Q: What does HSE06 give for Li$_{2}$S (lithium sulfide) (P4$_{2}$/mnm, no. 136)?
A: The theoretical smallest direct band-gap energy E$_{g}$,dir is 3.70 eV.

Task: estimate the r²SCAN+rVV10 result for a Zn$_{3}$WO$_{6}$(11-20) slab (R-3, no. 148) (remark: about 0.8 eV more on a face of like energy).
Answer: electron affinity E$_{ea}$ calculated with a semilocal XC functional 3.54 eV and semi-local DFT ionization potential (IP) 6.29 eV